Computed values

compound; case; method; remark; result
SiO2 in the α-cristobalite phase with 4.9 F atoms per nm² on its (101) facet; recoil ejection of O from the surface, kick 25° from the outward normal at a random open azimuth to the O atom, which has 2 O-Si bonds to the surface and lies 1.42 Å below the highest atom, 1.63 nm² cell at 0 K, one trajectory after a recoil of 14.03 eV; r²SCAN molecular dynamics; -; "atomic-sphere magnetic moment of the O at t = 5.02 fs 0.00 Bohr magnetons; atomic-sphere magnetic moment of the O at t = 10.07 fs 0.00 Bohr magnetons; atomic-sphere magnetic moment of the O at t = 16.63 fs 0.51 Bohr magnetons; atomic-sphere magnetic moment of the O at t = 24.85 fs 1.25 Bohr magnetons; atomic-sphere magnetic moment of the O at t = 34.47 fs 1.40 Bohr magnetons; atomic-sphere magnetic moment of the O at t = 45.4 fs 1.48 Bohr magnetons"
amorphous InGaZnO4 with a surface OH density of 6.9 nm⁻²; reaction OH* + N2H4 → NHNH2* + H2O (surface group's replacement), lateral cell size 1.16 nm²; transition-state theory on r²SCAN+rVV10; "not checked against measurements; a higher saddle may lie on the way; one patch of a glass that a learned potential made; the barrier may be largely the molecule's release from another site; the products lie above the transition state"; "log10 of the pseudo-first-order rate constant (s⁻¹) for reaction of a free site with the gas at 1 Torr and 300 °C 4.2; log10 of the pseudo-first-order rate constant (s⁻¹) for reaction of a free site with the gas at 1 Torr and 400 °C 3.7; log10(k/s⁻¹) from the adsorbed state at 100 °C 0.2; log10(k/s⁻¹) from the adsorbed state at 200 °C 2.8; log10(k/s⁻¹) from the adsorbed state at 300 °C 4.5; log10(k/s⁻¹) from the adsorbed state at 400 °C 5.7"